First-principles data

Crystal  Case  Theory  Remark  Result
a-In-Zn-O (cation ratio In:Zn = 1:1)  In atom (bonded to 5 O; 2.74 Å from the defect) at an O vacancy holding two H (charge 0; as two H on metals; the missing O was bonded to 3 In and 1 Zn; nearest metals Zn at 1.9 Å, In at 2.1 Å, In at 2.2 Å, In at 2.7 Å and Zn at 3.2 Å)  DFT-r2SCAN  such values missed their lab check, which had only other elements; a learned potential made the glass  quadrupole coupling C_Q of ¹¹⁵In -310 MHz; field-gradient asymmetry η 0.40
atomic F adsorbed on α-cristobalite SiO2(101) with 4.9 OCH3 per nm²  0.61/nm² coverage  ωB97M-V//r²SCAN+rVV10  not checked against measurements; distant slab atoms move, so it may depend on the cell's size; at best metastable, as a reacted form is lower in r2SCAN+rVV10  adsorption energy (negative if bound) -0.93 eV; adsorption energy (against half a free F2 molecule) -0.11 eV